First-principles data

Calculations on CaAg4Sb2 (space group R-3m) with MACE-MPA-0 (machine-learned potential) yield a ΔEf of -0.28 eV/atom.

Calculations on V2LuYO8 (space group I-4) with DFT (PBEsol) yield a K0 of 158 GPa.

With DFT (PBEsol), we obtain for PtAgWV (space group Pmmm) a ΔEf of 0.13 eV/atom.

Calculations on Na2TeSOF4 (space group Cm) with WC yield a theoretical electronic band gap of 1.86 eV.

With rev-vdW-DF2, we obtain for NiVSi (space group Imma) (keeping the NbNiSi lattice) a DOS within ~0.2 eV of EF of 0.942 states/eV per atom.

With DFT (PBEsol), we obtain for platinum monoboride (space group I4_1/amd) a DOS within ~0.2 eV of EF of 0.512 states/eV per atom.

With MS0, we obtain for CoScSi (space group P4/nmm) a DOS within ~0.2 eV of EF of 0.451 states/eV per atom.

Calculations on B2AsP (space group Pmc21) with DFT (PBEsol) yield an average lattice thermal conductivity at room temperature of 285.7 W/m-K and a directionally averaged lattice thermal conductivity at room temperature without isotope scattering of 301.8 W/m-K.